formula & space group & system & functional & remark & result \\
\hline
Au/Ir(110) (single adatom) & - & - & DFT (PBEsol) & - & d_min(adatom–Ir) at the saddle point of the lowest-energy hopping path 2.58 angstrom; Δz from the clean surface's topmost atom, at the saddle point of the hop with the lowest activation energy 1.74 angstrom; Bader charge at the saddle point of the lowest-barrier hop -0.12 e; absolute Hirshfeld spin moment of the adatom at the saddle point of the easiest hop 0.00 μ_B \\
α-cristobalite SiO2(101) surface with 4.9 single silanol groups per nm² & - & band of the bend of CH bonded to two C and Hf (the highest in wavenumber of 4 such; 2 modes per cell) at the reacting site after the step O-H* + Hf(MeCp)2Me(OMe) → O-Hf(MeCp)2Me* + MeOH, cell covering 1.6 square nanometres & DFT (PBEsol) & such values missed their lab check in r2SCAN+rVV10; the product may have lower forms & intensity-weighted centroid of the harmonic frequencies 1210 1/cm \\
alpha-alumina & R-3c, #167 & point defect Ni(i), net spin moment: 2 μB for charge +2, 1 μB for charge +1 & HSE06 hybrid DFT & such energies were too low in their lab check & vertical emission energy for recombination of a conduction band electron with the defect in charge state +2 2.11 eV; vertical excitation energy from the defect level to the CBM, initial charge state +1 5.16 eV; vertical optical emission energy, defect to valence band, charge +1 before capture 2.95 eV; optical ionization energy (vertical) for hole detrapping from charge +2 6.01 eV \\
amorphous oxide of In and Ga in the atomic ratio 1:5 & - & O atom (bonded to 4 Ga; 3.01 Å from the defect) at interstitial H (charge +1; as a hydroxyl; nearest metals Ga at 2.4 Å, Ga at 2.5 Å, Ga at 2.9 Å, In at 3.0 Å and Ga at 3.1 Å) & r2SCAN meta-GGA & not checked against measurements; a learned potential made the glass; includes a lasting rearrangement of the glass; without the cell's charged background, about 0.2 eV higher per unit of positive charge; with the core hole its sign may differ & O 1s XPS binding energy shift (initial-state approximation) referenced to the mean of all O sites in the defect-free film 0.27 eV; initial-state O 1s core-level shift (CLS) from the same atom's binding energy in the pristine structure -0.09 eV \\
otherwise adsorbate-free GaN(11-20) & - & reaction N2H4(g) + Cl* → N2H3* + HCl(g) (exchange with a surface group; the molecule's H atom bonds to the surface group's Cl atom, and the rest of the molecule stays on the surface) at a surface Ga atom, H* on a neighboring N, 1.14 nm² periodic cell & HSE06-D3(BJ)//r2SCAN+rVV10 & its k-points omit Γ, so the gap may be too wide & calculated thin-slab band gap including surface states before the reaction 3.69 eV; vacuum-referenced highest occupied level of the unreacted slab -6.79 eV; E_LUMO of the slab vs. vacuum (before the step) -3.11 eV; calculated HOMO–LUMO gap of the thin slab after reaction (including surface states, any gaseous by-product removed) 3.73 eV; highest occupied orbital energy E_HOMO of the reacted slab (vacuum level at zero, any gaseous product desorbed) -5.72 eV; slab ε_LUMO referenced to the vacuum level (after the step, any evolved gas removed) -1.98 eV \\
amorphous mixed oxide of indium, gallium and zinc in the atomic proportions 2:3:1 & - & In atom (bonded to 6 O and 1 H; to 6 O without the defect; 2.32 Å from the defect) at interstitial H (charge -1; as H on metal; nearest metals Zn at 1.7 Å, Ga at 2.0 Å, In at 2.2 Å, In at 2.3 Å and Zn at 2.9 Å) & HSE06 on r2SCAN geometries & such values missed their lab check, which had only other elements; a learned potential made the glass; usually not the lowest form at this charge & C_Q(¹¹⁵In) -286 MHz \\
5-fold site on the GaF3(01-12) surface & - & ligand transfer F* + HCOOH → HCOO* + HF, which hands HCOO to a top Ga atom (originally bonded to 5 F), simulation cell with a 2.01 nm² cross-section parallel to the surface & transition-state theory on HSE06-D3(BJ)//r2SCAN+rVV10 & r2SCAN+rVV10 missed its lab check on barriers; a lower path may exist & log10 of the kinetic constant in s⁻¹ for the adsorbed molecule passing over the barrier at 150 °C -3.1; log10 of the kinetic constant in s⁻¹ for the adsorbed molecule passing over the barrier at 250 °C -0.1; log10 of the kinetic constant in s⁻¹ for the adsorbed molecule passing over the barrier at 350 °C 1.9 \\
aqueous oxidation of the Si-B bond of SiF3-BH3⁻ (a cluster model of boron-doped silicon) by peracetic acid & - & with 3 extra water molecules treated explicitly, 1 mol L⁻¹ etchant, oxidation via a multistep mechanism & B3LYP-D4/C-PCM & this method missed its lab check & Gibbs free energy rise ΔG (25 °C, between the two barrier-defining points of ωB97M-V) 94.4 kJ/mol \\